elpasolite Na2LiAlH6 (+1% uniaxial deformation along [110]) was studied in DFT (PBEsol), where its E_strained − E_unstrained equals 0.162 meV atom⁻¹ and its axial stress under uniaxial loading (tensile positive) equals 0.701 GPa. Within DFT (PBEsol), Li1 Zr1 in P4/nmm (remark: doubtful: it relaxed to a cell whose proportions differ from the given one's by over 8%) is found to have a formation enthalpy of 0.1 eV/atom.